Calculations on dilute B incorporated on the Si sublattice (B_Si) in orthorhombic Sc₃PtSi₃ (Pnma) with r2SCAN meta-GGA (remark: with a chemical potential of -1.2 eV for the replaced atom) yield a solution enthalpy referenced to the pure solute element of -0.43 eV. Calculations on Si on Al's site in LiAlTe2 (I-42d) with r2SCAN+rVV10 with HSE06 band edges yield a full width at half maximum of the emission band at 300 K for hole capture at charge 0 of 0.34 eV. Calculations on the (001) surface of Sc7AsS5 (Cmcm) (ending in S over Sc and S) with r2SCAN meta-GGA yield a work function φ of 4.21 eV. With HSE06 hybrid DFT, we obtain for the (101) surface of FeAs2 (Pnnm) (ending in As over Fe, from the bulk band edges) an IP of 5.10 eV.